First-principles data

## fluorinated monoclinic HfO2(-111), with 18.3 F per nm², reaction Hf(acac)3* + F* + Sn(acac)2(g) → Hf(acac)4* + SnF(acac)(g) at a top Hf atom (originally bonded to 6 F; already out on the surface, 6.3 Å from its lattice site), in a rebuilt form of the surface, 1.31 nm² cell
rev-vdW-DF2//r2SCAN+rVV10 results
remark: not checked against measurements; a state may be metastable; crowded by its periodic images; the surface has many rebuilt forms, and lower ones may exist; the surface is metastable, as it has a lower form
energy of reaction for ligand uptake: 0.53 eV